DFT results

## AlInPAs (No. 25), shear strain of +4.5% between the [100] and [001] directions
PBEsol+D3(BJ) results
electron effective mass: 0.29 m_e

## ZrHf2S6 (No. 148), +1.5% (0001) biaxial strain
PBE results
electron effective mass: 0.67 m_e

## GeSiO4 (Cmmm)
PBEsol results
electron effective mass: 0.31 m_e

## BaZnF4 (Cmc21)
r2SCAN+rVV10 results
electron effective mass: 0.52 m_e

## InS, sheet, uniaxial Δa/a0 = +2.4%, with a the shortest lattice vector
AM05 results
electron effective mass: 0.23 m_e

## GeBiSbSe4 (No. 160)
LDA results
electron effective mass: 0.15 m_e

## ordered Hf0.25Ti0.75O2 (No. 6), -1% (001) biaxial strain
PBEsol results
electron effective mass: 1.87 m_e

## SnSiO4 (P-421m)
LDA results
electron effective mass: 0.29 m_e